The (001) face of Ni4Al (No. 74) (5.9 Å thick film) was studied in EAM (force field), where its specific surface energy equals 1.80 J/m2.
The (100) face of Ag3PTe4 (No. 31) (8.7 Å thick film) was studied in GAM (remark: doubtful: it includes the strain energy of another functional's geometry), where its specific surface energy equals 0.14 J/m2.
The (010) face of LiSeAsS (No. 8) (13.2 Å thick film) was studied in optB88-vdW (remark: doubtful: it includes the strain energy of another functional's geometry), where its specific surface energy equals 0.34 J/m2.
Within r2SCAN+D3(BJ), the (110) face of BiO2 (No. 15) (15.4 Å thick film) is found to have a specific surface energy of 1.22 J/m2.
Within DFT (PBEsol), the (110) face of MgAuSb (No. 216) (9.1 Å thick film) is found to have a specific surface energy of 0.72 J/m2.
The (100) surface of Pt4Si (P4/nmm) (5.9 Å film) was studied in BLYP (remark: doubtful: it includes the strain energy of another functional's geometry), where its specific surface energy equals 1.19 J/m2.
Within r2SCAN meta-GGA, the (11-20) face of Sn2AsTe (No. 160) (6.1 Å thick film) is found to have a specific surface energy of 0.36 J/m2.
The (101) surface of Ti4IrRh (P4/mmm) (8.7 Å film) was studied in DFT (PBEsol), where its specific surface energy equals 2.57 J/m2.
Within r2SCAN meta-GGA, the (100) face of TaNi4Ga (No. 12) (4.2 Å thick film) is found to have a specific surface energy of 1.98 J/m2.
The (010) face of CoNi2Se4 (No. 12) (3.6 Å thick film) was studied in MACE-MPA-0 (machine-learned potential), where its specific surface energy equals 0.36 J/m2.
Within r2SCAN+SOC, the (100) face of CaMg5La2 (No. 139) (12.4 Å thick film) (remark: doubtful: it includes the strain energy of another functional's geometry) is found to have a specific surface energy of 0.74 J/m2.
Within HSE06 hybrid DFT, the (100) surface of BaZnOS (Pca21) (12.5 Å film) is found to have a specific surface energy of 0.35 J/m2.
Within DFT-LDA, the (100) face of Cd4HgS3Se2 (No. 44) (8.4 Å thick film) (remark: doubtful: it includes the strain energy of another functional's geometry) is found to have a specific surface energy of 0.51 J/m2.
Within HSE06 hybrid DFT, the (110) face of Al2SiS (No. 122) (7.8 Å thick film) is found to have a specific surface energy of 0.78 J/m2.
The (001) face of VPd2NiGe2 (No. 115) (13.3 Å thick film) was studied in r2SCAN meta-GGA (remark: doubtful: it includes the strain energy of another functional's geometry), where its specific surface energy equals 0.87 J/m2.
Within N12, the (110) face of CaYPt2 (No. 38) (10.0 Å thick film) (remark: doubtful: it includes the strain energy of another functional's geometry) is found to have a specific surface energy of 0.93 J/m2.
The (10-10) face of In3Se (No. 166) (5.7 Å thick film) was studied in DFT (PBEsol), where its specific surface energy equals 0.43 J/m2.
Within PET-OMat-S (machine-learned potential), the (10-10) face of NiRhF6 (No. 148) (4.3 Å thick film) is found to have a specific surface energy of 0.72 J/m2.
Within DFT (PBEsol), the (10-11) face of Sc3Zr2N4 (No. 166) (8.3 Å thick film) is found to have a specific surface energy of 2.82 J/m2.
The (10-10) face of SrNi2Ge (No. 166) (9.4 Å thick film) was studied in HISS (remark: doubtful: it includes the strain energy of another functional's geometry), where its specific surface energy equals 1.42 J/m2.
The (010) face of RbKPt2O4 (No. 38) (7.1 Å thick film) was studied in DFT (PBEsol), where its specific surface energy equals 0.18 J/m2.
The (110) face of MgMnAu2 (No. 123) (9.1 Å thick film) was studied in DFT (PBEsol), where its specific surface energy equals 1.15 J/m2.
The (110) surface of RuFeIrSi (F-43m) (6.2 Å film) was studied in r2SCAN+rVV10 (remark: doubtful: it includes the strain energy of another functional's geometry), where its specific surface energy equals 2.41 J/m2.
The (11-20) surface of Sr6Rh2Ag (P-31m) (14.7 Å film) was studied in BEEF-vdW (remark: doubtful: it includes the strain energy of another functional's geometry), where its specific surface energy equals 0.57 J/m2.